{"compound": "Ba8HfO72Te7W16", "space_group": "Cm", "method": "r2SCAN meta-GGA", "volume [Å³/atom]": 14.9}
{"compound": "Tl2Mn2O7", "space_group": "Fd-3m", "system": "(111) surface", "method": "RPBE", "adsorption energy of H2O by RPBE [eV]": -0.24}
{"compound": "FeGdNi4", "space_group": "P-6m2", "system": "(10-10) surface plane", "method": "RPBE", "adsorption energy of H by RPBE [eV]": -0.65, "adsorption energy of O by RPBE [eV]": -1.76, "adsorption energy of H less that of O by RPBE [eV]": 1.11}
{"compound": "Lu2MnO6Zr", "space_group": "P21/c", "method": "r²SCAN+U", "density [g/cm³]": 7.91, "energy above competing phases [meV/atom]": 74}
{"compound": "TiTa3Nb2", "space_group": "Cmmm", "system": "(151) surface", "method": "DFT (PBEsol)", "surface energy [J/m2]": 2.55}
{"compound": "kamiokite (Fe2Mo3O8)", "method": "r²SCAN+U", "formation energy [eV/atom]": -1.78}
{"compound": "Ca2In", "space_group": "Pnma", "system": "(1 0 0) surface plane", "method": "r2SCAN meta-GGA", "remark": "on the first side of (100), O nearest to Ca, H to In", "barrier to splitting adsorbed H2O in r2SCAN [eV]": 0.16, "transition-state energy for splitting H2O in r2SCAN [eV]": -0.8}
{"compound": "ClZr", "space_group": "R-3m", "system": "(0001) surface plane", "method": "RPBE", "adsorption energy of OOH by RPBE [eV]": 5.05}